First-principles data

| Crystal | Symmetry | Functional | Calculated band gap E_g [eV] |
|---|---|---|---|
| PbRhTe | No. 14 | DFT-HSE06 | 0.00 |
| Tl2BaO2 | R-3m | DFT-HSE06 | 2.37 |
| CdBe₄Te₅ | No. 119 | DFT-r2SCAN | 2.17 |
| breyite (CaSiO₃) | - | DD-RSH-CAM | 8.86 |
| CdGa4Sb4Se | R3m | DFT-HSE06 | 0.71 |
| Ag4(SO4)Te | P213 | DD-r²SCANH with spin-orbit coupling | 2.08 |
| Sr₄LaO(BO₃)₃ | No. 8 | TASK | 6.24 |
| half-Heusler ScPtBi | - | DFT-HSE06 | 0.00 |